Computed values

| formula | symmetry | system | functional | result |
|---|---|---|---|---|
| B6N5Sb | No. 155 | - | GLLB-SC | calculated lowest direct band-gap energy E_dir 1.933 eV |
| Re2S3Se | No. 160 | keeping the W2S3Se lattice | PBE+D3(BJ) | average nearest-neighbor distance ⟨dNN⟩ 2.416 Å; average Re-site bond length (6 nearest neighbors) 2.437 Å |
| TiNbSi4 | No. 38 | - | PBE | DOS within ~0.2 eV of EF 0.415 states/eV per atom |
| BaMgF2I2 | Cm | - | PET-MAD-S 1.6 (machine-learned potential) | K0 28 GPa |
| TiSn3S4Se4 | No. 8 | -1.5% uniaxial deformation along [100] | r²SCAN | calculated lowest direct band-gap energy E_dir 0.396 eV |
| HfMn6Sn6 | No. 191 | -1.5% uniaxial deformation along [0001] | PBEsol | net magnetic moment μ 1.0 μB/atom |
| PbSnO3 | No. 127 | - | MACE-MPA-0 (machine-learned potential) | heat of formation -1.5 eV atom⁻¹ |
| Ti4S5TeSe2 | No. 8 | - | r²SCAN | D_calc 4.082 g/cm³; average nearest-neighbor distance ⟨dNN⟩ 2.453 Å; lattice constant a 12.23 Å; b 7.148 Å; c lattice constant 7.113 Å; conventional-cell β 123.5 deg |